First-principles data

With HISS, we obtain for Cl-decorated O vacancy near the interface of amorphous HfO2 on amorphous In2O3 (2.0 Å from interface 1 on the amorphous HfO2 side) (remark: one site in one model; a metastable level in HSE06; includes a wider rearrangement of the stack; the same calculation in HSE06 missed its lab check) a thermodynamic transition level ε(+3/+2) relative to the valence band maximum of amorphous In2O3 of 2.45 eV.